AgPbBrCl2 (space group P21/m) | r2SCAN+rVV10 | energy spacing of the two uppermost valence bands 0.02 eV